Calculated properties

Compound, Space group, Theory, Remark, Bulk/shear modulus ratio, Longitudinal wave velocity [km s⁻¹], Sound velocity vT (shear mode) [km s⁻¹], Mean sound velocity vm [km s⁻¹], Characteristic Debye temperature Θ [K], "κph,min [W/mK]"
bismuth orthotantalate, P-1, r²SCAN, -, 1.74, 4.42, 2.52, 2.80, 349, 0.92
Sr3Zn2In, P4/mmm, r²SCAN, "metallic, and in good metals electrons carry most of the heat", 1.52, 3.45, 2.04, 2.26, 215, 0.43
Ba2CuZnO2Se2, P3m1, r²SCAN, -, 2.42, 3.95, 2.04, 2.28, 241, 0.56
BaSr2Ir, Cmcm, r²SCAN+rVV10, "metallic, and in good metals electrons carry most of the heat", 1.82, 2.52, 1.42, 1.58, 140, 0.26